{"formula": "NaNdS2 (sodium neodymium sulfide)", "sg": "R-3m", "xc": "r2SCAN+rVV10", "atomic volume [Å³ per atom]": 24}
{"formula": "half-Heusler TiPtSn", "sg": "F-43m", "case": "start: HSE06", "xc": "GW (G0W0 from HSE06)", "calculated E_gap [eV]": 1.2}
{"formula": "Li32RuTa31O64 (lithium ruthenium tantalum oxide)", "sg": "Amm2", "xc": "hybrid DFT (HSE06)", "calculated E_gap [eV]": 1.2}
{"formula": "NbPd15Se32 (niobium palladium selenide)", "sg": "P1", "xc": "DFT (r2SCAN)", "magnetic moment [μB per atom]": 0.0}
{"formula": "NbSi (niobium silicide)", "sg": "Cmcm", "case": "(111) surface plane", "xc": "DFT (r2SCAN)", "specific surface energy [J/m²]": 1.4}
{"formula": "Ir3Al4", "sg": "R-3m", "xc": "DFT (r2SCAN)", "spin polarization of the current (negative for minority spin) [%]": 0.00, "lowest Drude plasma frequency in any crystal direction [eV]": 3.51, "largest plasma energy ħω_p along any direction [eV]": 5.87, "resistivity scaling figure of merit ρ0 × λ [10⁻¹⁶ Ω m²]": 11.8, "ρλ along the best axis [10⁻¹⁶ Ω m²]": 9.5, "ρλ along the worst axis [10⁻¹⁶ Ω m²]": 23.6}
{"formula": "PZT 50/50", "sg": "P4mm", "xc": "the study of doping limits (r2SCAN, against HSE06's band edges)", "n-type doping limit below the CBM [eV]": 0.91, "p-type doping limit relative to the valence band maximum [eV]": 0.95}
{"formula": "BaAg2", "sg": "P6/mmm", "xc": "DFT (r2SCAN)", "density ρ [g/cm^3]": 6.57, "energy above the lowest-energy combination of other phases [meV/atom]": -35, "cohesive energy [eV atom⁻¹]": 2.88, "density of states at the Fermi energy [per eV per atom]": 0.34}
{"formula": "Ag2Te2S (001) surface", "sg": "C2/m", "xc": "r2SCAN+rVV10", "work function [eV]": 5.1}
{"formula": "Sr16V7MoO32 (strontium vanadium molybdenum oxide)", "sg": "P-1", "xc": "r2SCAN+U", "compression modulus [GPa]": 135}
{"formula": "Mn5V4O12 (manganese vanadium oxide)", "sg": "C2/c", "xc": "r2SCAN+U", "density ρ [g/cm^3]": 4.70, "energy above the lowest-energy combination of other phases [meV/atom]": 13}
{"formula": "MgZnGe2P4 (121) surface", "sg": "I-4", "xc": "DFT (r2SCAN)", "specific surface energy [J/m²]": 0.9}
{"formula": "Li3LaP2 (lithium lanthanum phosphide)", "sg": "P-3m1", "case": "gap: G0W0, wavelength: 589, thickness: 500", "xc": "G0W0 from r2SCAN", "calculated G₀W₀ quasiparticle gap to which the spectrum is aligned [eV]": 1.04}
{"formula": "stannite Cu2HgSiTe4", "sg": "I-42m", "xc": "hybrid DFT (HSE06)", "calculated E_gap [eV]": 0.8}
{"formula": "intermetallic PtCd2In", "sg": "P63/mmc", "xc": "r2SCAN+rVV10", "density ρ [g/cm^3]": 11.10, "energy above the lowest-energy combination of other phases [meV/atom]": 10, "cohesive energy [eV atom⁻¹]": 3.22, "density of states at the Fermi energy [per eV per atom]": 0.24}
{"formula": "rock-salt lanthanum monoselenide", "sg": "Fm-3m", "xc": "r2SCAN+rVV10", "shear modulus G [GPa]": 34, "elastic modulus (E) [GPa]": 89}